clean β-Ga2O3(010) surface, C atom (in C5H7O2; bonded to 3 H and C; one of 2 alike) of reacted acetylacetone (enol) (split into C5H7O2 (on Ga) and H (on O)), adsorbate coverage of 0.73 per nm²
functional: HSE06 ΔSCF on r2SCAN+rVV10 geometries
remark: not checked against measurements; the surface is metastable, as it has a lower form; other products may be lower
carbon 1s core-level shift relative to C bonded to 3 H and C in acetylacetone vapour, averaged over 2 such atoms: 0.05 eV